Formula  Method  Remark  Ideal work of separation (W_sep) [J/m²]
orthorhombic TiSi(210)/hexagonal AlN(10-10)  r2SCAN+rVV10  this method failed a lab check: work of separation  2.08
Pnma SrNbO3(010) on Fm-3m CaS(100)  r2SCAN+rVV10  this method failed a lab check: work of separation  1.74